Task: estimate the TM result for Pt3Ag (space group P-6m2).
Answer: formation energy 0.02 eV/atom

Q: What does SOGGA give for NiZnSi (space group Imma) (remark: doubtful: it includes the strain energy of another functional's geometry)?
A: The formation energy is -0.22 eV/atom.